Calculated properties

According to LC-ωPBE-D3(BJ)/SMD//B3LYP-D4, the wet-etch step in which H3PO4 in water breaks the Ge-O bond of the SiGe cluster model GeH(SiH3)2-OH (3 additional explicit water molecules, 1 M etchant, associative mechanism) (remark: this method missed its lab check) has a ΔG‡ at 25 °C (maximum rise in G from the reactants or any prior minimum) of 39.4 kJ/mol and a log10 of the pseudo-first-order Eyring rate constant per bond in s⁻¹ at 25 °C and 1 mol/L etchant of 5.9.
According to ωB97M-V/SMD//B3LYP-D4, the aqueous cleavage of the Si-H bond of Si(OH)3-H by acid hydrolysis with H3O⁺ (3 further explicit waters, etchant at 1 mol/L, associative path) (remark: this method missed its lab check; probably too high, as the hydronium must stay beside the bond) has a ΔG‡ at 25 °C (maximum rise in G from the reactants or any prior minimum) of 121.0 kJ/mol, a log10 of the pseudo-first-order Eyring rate constant per bond in s⁻¹ at 25 °C and 1 mol/L etchant of -8.4 and a log_10 of the per-bond second-order Eyring rate constant (M⁻¹ s⁻¹) at 25 °C in the dilute limit of -8.4.
According to PBE0-D3(BJ)/SMD//B3LYP-D4, the aqueous cleavage of the Hf-O bond of HfF3-OHf(OH)3 (a cluster model of HfO2) by H3PO4 (3 further explicit waters, etchant at 1 mol/L, an alternative to the lowest path found, a path on which the metal first binds the new group) (remark: this method missed its lab check; the metal has fewer neighbors than in many solids, so may react far more easily than its film; the metal may hold too few waters; ωB97M-V's barriers on metals are below measured ones; forms with a further bridge, which can be much lower, were left out) has a ΔG‡ at 25 °C (maximum rise in G from the reactants or any prior minimum) of 46.2 kJ/mol.
According to PBE0-D3(BJ)/SMD//B3LYP-D4, the aqueous cleavage of the Hf-N bond of Hf(NH2)3-NHHf(NH2)3 (a cluster model of a nitrogen-rich nitride of Hf) by F⁻ (3 additional explicit water molecules, 1 M etchant, pathway in which the metal first binds the incoming group) (remark: this method missed its lab check; another path, with a much lower barrier, may be taken instead; the metal has fewer neighbors than in many solids, so may react far more easily than its film; the metal may hold too few waters; ωB97M-V's barriers on metals are below measured ones; forms with a further bridge, which can be much lower, were left out) has a ΔG‡ at 25 °C (maximum rise in G from the reactants or any prior minimum) of 50.0 kJ/mol and a log10 of the pseudo-first-order Eyring rate constant per bond in s⁻¹ at 25 °C and 1 mol/L etchant of 4.0.
According to LC-ωPBE-D3(BJ)/SMD//B3LYP-D4, the aqueous cleavage of the Ge-Si bond of GeH(SiH3)2-SiH3 (a cluster model of SiGe) by water (helped by NH3) (3 further explicit waters, etchant at 1 mol/L, direct path with no adduct) (remark: this method missed its lab check; ωB97M-V's barriers for Ge and SiGe are far above those from measured etch rates) has a ΔG‡ at 25 °C (maximum rise in G from the reactants or any prior minimum) of 188.0 kJ/mol and a log10 of the pseudo-first-order Eyring rate constant per bond in s⁻¹ at 25 °C and 1 mol/L etchant of -20.1.
At the PBE0-D3(BJ)/SMD//B3LYP-D4 level, the aqueous cleavage of the B-O bond of B(OH)2-OSi(OH)3 (a cluster model of borosilicate glass) by HF (4 further explicit waters, etchant at 1 mol/L, an alternative to the lowest path found, associative path) (remark: this method missed its lab check) shows a ΔG‡ at 25 °C (maximum rise in G from the reactants or any prior minimum) of 48.2 kJ/mol.
At the ωB97M-V/SMD//B3LYP-D4 level, the aqueous cleavage of the Ti-O bond of Ti(OH)3-OTi(OH)3 (a cluster model of TiO2) by oxalic acid (3 further explicit waters, etchant at 1 mol/L, a path on which the metal first binds the new group) (remark: this method missed its lab check; the metal has fewer neighbors than in many solids, so may react far more easily than its film; the metal may hold too few waters; ωB97M-V's barriers on metals are below measured ones; forms with a further bridge, which can be much lower, were left out) shows a ΔG‡ at 25 °C (maximum rise in G from the reactants or any prior minimum) of 51.0 kJ/mol and a log10 of the pseudo-first-order Eyring rate constant per bond in s⁻¹ at 25 °C and 1 mol/L etchant of 3.9.
At the ωB97M-V/C-PCM//B3LYP-D4 level, the wet-etch step in which H3PO4 in water breaks the Mo-O bond of the MoO3 cluster model MoO2(OH)-OMoO2OH (microsolvated by 4 additional H2O, etchant at 1 M, associative route (new group binds the metal first), not the lowest identified) (remark: this method missed its lab check; the metal has fewer neighbors than in many solids, so may react far more easily than its film; the metal may hold too few waters; ωB97M-V's barriers on metals are below measured ones; forms with a further bridge, which can be much lower, were left out) shows a ΔG‡ at 25 °C (maximum rise in G from the reactants or any prior minimum) of 61.5 kJ/mol.
At the DLPNO-CCSD(T)/CBS//B3LYP-D4 plus ωB97M-V/SMD solvation level, acidic Hf–N hydrolysis of HfF3-NH2 (oxidized Hf nitride surface cluster) with H3O⁺(aq) (1 M etchant, +3 explicit H2O, hydrolytic cleavage) (remark: this method missed its lab check; the metal has fewer neighbors than in many solids, so may react far more easily than its film; the metal may hold too few waters; ωB97M-V's barriers on metals are below measured ones) shows a ΔG‡ at 25 °C (maximum rise in G from the reactants or any prior minimum) of 47.9 kJ/mol and a log10 of the pseudo-first-order Eyring rate constant per bond in s⁻¹ at 25 °C and 1 mol/L etchant of 4.4.
At the ωB97M-V/SMD//B3LYP-D4 level, the aqueous cleavage of the Si-Ge bond of SiH-Ge at a corner of a ten-atom cage cut from silicon and capped with H, as on a (111) face, with Si elsewhere (a cluster model of SiGe) by water (in neat water with 3 additional explicit waters, associative route) (remark: this method missed its lab check; rough, as its top isn't a saddle; ωB97M-V's barriers for Ge and SiGe are far above those from measured etch rates) shows a ΔG‡ at 25 °C (maximum rise in G from the reactants or any prior minimum) of 115.8 kJ/mol and a log10(k_Eyring/s⁻¹) per bond at 25 °C in pure water of -7.5.
According to PBE0-D3(BJ)/SMD//B3LYP-D4, the aqueous cleavage of the Si-N bond of SiF3-N(SiH3)2 (a cluster model of silicon nitride) by HF with acetic acid (3 further explicit waters, etchant at 1 mol/L, its parts already together, associative path) (remark: this method missed its lab check; another of the molecules may react from a side branch more easily; ωB97M-V's Si-N barriers are far below those from measured etch rates) has a ΔG‡ at 25 °C (maximum rise in G from the reactants or any prior minimum) of 34.1 kJ/mol.
At the PBE0-D3(BJ)/SMD//B3LYP-D4 level, the cleavage by aqueous HF of the Ge–N bond in a GeF3-NH2 cluster modeling the oxidized surface of germanium nitride (extra explicit waters: 3, etchant: 1 M, mechanism: associative, path: alternative to the lowest found) (remark: this method missed its lab check) shows a ΔG‡ at 25 °C (maximum rise in G from the reactants or any prior minimum) of 90.4 kJ/mol.